Computed values

compound, case, theory, Rh-C distance in the transition state (breaking bond) [Å], magnitude of the transition state's imaginary frequency (rigid slab) [cm-1], net Bader charge on the adsorbate in the transition state [e], zero-point correction to the forward barrier [eV]
reaction Rh(acac)(CO)2* → Rh(acac)(CO)* + CO* on Rh(111) precovered with 1.3 acac per nm², "1.57 nm² cell, acac: acetylacetonate", rev-vdW-DF2, 2.24, 201, -0.48, -0.04